Computed values

crystal & space group & case & method & remark & result \\
\hline
rhombohedral GeRhTe3 & No. 148 & nanosheet, 2-layer slab & DFT (LDA) & - & theoretical lowest direct band-gap energy E_dir 0.744 eV \\
monoclinic Br2H2O2PbSr & No. 8 & (010) slab, t_film = 6.0 Å & DFT-r2SCAN & - & electron affinity χ 1.9 eV \\
cubic AlCoMn2 & No. 216 & Zr_Mn (next to 4 Co and 4 Mn), 1 out of 16 & r2SCAN+rVV10 & - & total magnetic moment per cell 61 Bohr magnetons; maximum local spin moment 3.735 Bohr magnetons \\
cubic Cl6Cs2NaTi & No. 225 & (110) slab, t_film = 14.6 Å & DFT (LDA) & - & DOS within ~0.2 eV of EF 0.741 states/eV per atom; degree of spin polarisation around EF 100 %; maximum local spin moment 0.965 Bohr magnetons \\
Ni2SbTe3 & P-3m1 & Mn substituting for Ni (next to 6 Te), 1 in 12 & DFT-r2SCAN & - & DOS within ~0.4 eV of EF 0.472 states/eV per atom; degree of spin polarisation around EF 6.43 %; total magnetic moment per cell 4.225 Bohr magnetons; maximum local spin moment 4.067 Bohr magnetons \\
rhombohedral CrGaO6V2 & No. 146 & Ni_V (site 1 of 2), 1 out of 8 & DFT-r2SCAN & - & total magnetic moment per cell 3 Bohr magnetons; maximum local spin moment 2.485 Bohr magnetons \\
monoclinic Cu4Hf2Ni3 & No. 12 & (001) slab, t_film = 6.0 Å & vdW-DF-C09 & doubtful: it includes the strain energy of another functional's geometry & γ_surf 2.3 J/m² \\
monoclinic CuInS3Sr & No. 11 & (010) slab, t_film = 7.8 Å & DFT-PBEsol & - & theoretical bandgap energy 1.5 eV \\
triclinic CaS5Sn2 & No. 2 & (110) slab, t_film = 7.7 Å & DFT-HSE06 & - & theoretical lowest direct band-gap energy E_dir 1.645 eV \\
PdNiZnIn & F-43m & (110) surface, 6.5 Å film & vdW-DF-cx & - & theoretical bandgap energy 0.0 eV \\
trigonal CF2N2Sr2 & No. 164 & (11-20) slab, t_film = 4.0 Å & DFT (LDA) & - & electron affinity χ 1.8 eV \\
SrAl4O7 & C2/c & Cu substituting for Al (site 2 of 2), 1 in 16 & LDA+U & - & total magnetic moment per cell 2 Bohr magnetons; maximum local spin moment 0.899 Bohr magnetons \\